Electrons in orthorhombic SiSe2 (Ibam) was studied in r²SCAN + SOC, where its thermoelectric power at 600 K and a carrier density of 1e+18 cm⁻³ equals -548 μV K⁻¹, its thermoelectric power at 600 K and a carrier density of 1e+19 cm⁻³ equals -351 μV K⁻¹, its thermoelectric power at 600 K and a carrier density of 1e+20 cm⁻³ equals -168 μV K⁻¹ and its thermoelectric power at 600 K and a carrier density of 1e+21 cm⁻³ equals -59 μV K⁻¹.

Negative charge carriers (e⁻) in monoclinic YN<sub>3</sub>O<sub>9</sub> (P2<sub>1</sub>/c, #14) was studied in HSE06 + SOC, where its thermoelectric power at 600 K and a carrier density of 1e+18 cm⁻³ equals -694 μV K⁻¹, its thermoelectric power at 600 K and a carrier density of 1e+19 cm⁻³ equals -496 μV K⁻¹, its thermoelectric power at 600 K and a carrier density of 1e+20 cm⁻³ equals -298 μV K⁻¹ and its thermoelectric power at 600 K and a carrier density of 1e+21 cm⁻³ equals -109 μV K⁻¹.

Negative charge carriers (e⁻) in tetragonal BiMgSrF (P4/nmm, #129) was studied in r²SCAN + SOC (remark: The undoped crystal's own electrons and holes change the coefficient by 10 μV/K or more up to 10¹⁸ per cm³ at 900 K, and the second set's often at heavier doping and lower temperature too. Those values hang on the gap, and on giving electrons and holes the same relaxation time. r2SCAN usually makes a gap too narrow. HSE06 gives these bands a gap of 0.78 eV), where its thermoelectric power at 600 K and a carrier density of 1e+18 cm⁻³ equals -485 μV K⁻¹, its thermoelectric power at 600 K and a carrier density of 1e+19 cm⁻³ equals -296 μV K⁻¹, its thermoelectric power at 600 K and a carrier density of 1e+20 cm⁻³ equals -158 μV K⁻¹ and its thermoelectric power at 600 K and a carrier density of 1e+21 cm⁻³ equals -65 μV K⁻¹.

Free holes in monoclinic UO<sub>2</sub>(H<sub>2</sub>AsO<sub>4</sub>)<sub>2</sub>·H<sub>2</sub>O (C2/c, #15) was studied in r²SCAN + SOC (remark: The holes are so heavy that they may hop rather than move in bands, which the calculation assumes), where its thermoelectric power at 600 K and a carrier density of 1e+18 cm⁻³ equals 740 μV K⁻¹, its thermoelectric power at 600 K and a carrier density of 1e+19 cm⁻³ equals 542 μV K⁻¹, its thermoelectric power at 600 K and a carrier density of 1e+20 cm⁻³ equals 343 μV K⁻¹ and its thermoelectric power at 600 K and a carrier density of 1e+21 cm⁻³ equals 142 μV K⁻¹.

Holes in Cu3TaTeSe2S (Cm) was studied in r²SCAN + SOC, where its thermoelectric power at 600 K and a carrier density of 1e+18 cm⁻³ equals 564 μV K⁻¹, its thermoelectric power at 600 K and a carrier density of 1e+19 cm⁻³ equals 370 μV K⁻¹, its thermoelectric power at 600 K and a carrier density of 1e+20 cm⁻³ equals 204 μV K⁻¹ and its thermoelectric power at 600 K and a carrier density of 1e+21 cm⁻³ equals 104 μV K⁻¹.

Within r²SCAN + SOC, holes in Ca2ZrTiGe2O10 (P-1) is found to have a thermoelectric power at 600 K and a carrier density of 1e+18 cm⁻³ of 772 μV K⁻¹, a thermoelectric power at 600 K and a carrier density of 1e+19 cm⁻³ of 574 μV K⁻¹, a thermoelectric power at 600 K and a carrier density of 1e+20 cm⁻³ of 376 μV K⁻¹ and a thermoelectric power at 600 K and a carrier density of 1e+21 cm⁻³ of 190 μV K⁻¹.

Free holes in orthorhombic CsH<sub>2</sub>PO<sub>2</sub> (Pnma, #62) was studied in HSE06 + SOC (remark: The holes are so heavy that they may hop rather than move in bands, which the calculation assumes), where its thermoelectric power at 600 K and a carrier density of 1e+18 cm⁻³ equals 797 μV K⁻¹, its thermoelectric power at 600 K and a carrier density of 1e+19 cm⁻³ equals 599 μV K⁻¹, its thermoelectric power at 600 K and a carrier density of 1e+20 cm⁻³ equals 400 μV K⁻¹ and its thermoelectric power at 600 K and a carrier density of 1e+21 cm⁻³ equals 199 μV K⁻¹.

Within r²SCAN + SOC, electrons in h-BN (P63/mmc) is found to have a thermoelectric power at 600 K and a carrier density of 1e+18 cm⁻³ of -574 μV K⁻¹, a thermoelectric power at 600 K and a carrier density of 1e+19 cm⁻³ of -376 μV K⁻¹, a thermoelectric power at 600 K and a carrier density of 1e+20 cm⁻³ of -190 μV K⁻¹ and a thermoelectric power at 600 K and a carrier density of 1e+21 cm⁻³ of -66 μV K⁻¹.